First-principles data

Q: What does r²SCAN give for F₄O₂Rb₂Se in I4/mmm, #139?
A: The lowest zone-centre optic mode frequency (negative when imaginary) is 64.56 cm⁻¹, the direction-averaged optical dielectric constant is 2.155, the mean long-wavelength refractive index is 1.468 and the birefringence Δn (ne − no) is 0.023.

Task: estimate the GGA-PBEsol result for Au₃CaMg₂ in P4/mmm, #123 (remark: without LO-TO splitting).
Answer: ω_max(Γ) 251 cm⁻¹